First-principles data

Cd3BeS2Te2 (space group Pm) / hybrid DFT (HSE06) / calculated E_g: 1.28 eV
Hf3C2Sb (space group P63/mmc), +1.5% equibiaxial strain in (0001) / DFT-LDA / calculated E_g: 0.00 eV
Ga2CoFe5 (space group Pbam) / DFT (PBEsol) / calculated E_g: 0.00 eV
ordered Mg0.5Hg0.5S0.75Se0.25 (space group Cmm2) / hybrid DFT (HSE06) / calculated E_g: 1.86 eV
Al4In2As5Sb (space group P3m1), 4 GPa / DFT (PBEsol) / calculated E_g: 0.59 eV
C6H18Cr2N12 (space group R-3) / TASK / calculated E_g: 3.51 eV
orthorhombic LaInO3 (space group Pnma) / SCAN / calculated E_g: 3.40 eV
ordered PbS0.25Te0.75 (space group R-3m) / hybrid DFT (HSE06) / calculated E_g: 0.83 eV
Au3Li4Sb (space group I4/mmm) / BEEF-vdW / calculated E_g: 0.00 eV
orthorhombic cesium lead tribromide (space group Pnma) / hybrid DFT (HSE06) / calculated E_g: 3.74 eV
C3H6N8 (space group P-1), -1% equibiaxial strain in (001) / HISS / calculated E_g: 5.80 eV
AuGaSTe (space group R3m), on the lattice of InGaSTe / HSE12 / calculated E_g: 0.00 eV
Cd2Sn2PSb3 (space group C2), -1.2% biaxial strain in the (001) plane / CAM-B3LYP (remark: doubtful: the gap is so narrow that the bands may be crossed or inverted) / calculated E_g: 0.02 eV
Al4Pd5Mg (space group P4/mmm), -3% equibiaxial strain in (100) / DFT-LDA / calculated E_g: 0.00 eV
ordered Rb0.5K0.5C (space group Pmmn) / DFT (PBEsol) / calculated E_g: 3.53 eV
TaMoW2 (space group Fm-3m) / vdW-DF2 / calculated E_g: 0.00 eV